methylated amorphous SiO2 (a model of SiOCH), with 2.8 Si-CH3 and 1.4 OH per nm², reaction [C4H9O3P]H* + MoO2Cl2 → [C4H9O3P]MoO2Cl* + HCl at a full inhibitor layer of butylphosphonic acid (bound by BuPO3H2 + OH* → PC4H10O3* + H2O; 0.7 per nm²), 1.45 nm² cell, gas at 10 Pa | transition-state theory on r²SCAN+rVV10 (remark: not checked against measurements; from a constrained structure, not a true saddle; one patch of a glass that a learned potential made; the constraint may raise the top; the slab may have a lower form; with estimated vibrations) | log10 of the net rate per site in s⁻¹, ignoring competing reactions (250 °C): 1.7 | log10 of the net rate per site in s⁻¹, ignoring competing reactions (400 °C): 1.2 | log10 of the net rate per site in s⁻¹, ignoring competing reactions (550 °C): 1.0
amorphous Si₃N₄ with surface densities of 4.3 NH₂ and 4.3 NH per nm², reaction N-H* + Hf(NMe2)4 → N-Hf(NMe2)3* + HNMe2 (Hf(NMe2)4 = tetrakis(dimethylamido)hafnium) at a full inhibitor layer of acetic acid (bound by AcOH + NH2* → C2H3O2* + NH3; 4.3 per nm²), surface cell area 1.16 nm², p = 10 Pa | transition-state theory on HSE06-D3(BJ)//r²SCAN+rVV10 (remark: not checked against measurements; its edge-sharing tetrahedra may be unusually reactive; one patch of a glass that a learned potential made; the slab has a lower form; with estimated vibrations) | log10 of the net rate per site in s⁻¹, ignoring competing reactions (150 °C): -14.8 | log10 of the net rate per site in s⁻¹, ignoring competing reactions (250 °C): -13.2 | log10 of the net rate per site in s⁻¹, ignoring competing reactions (350 °C): -12.0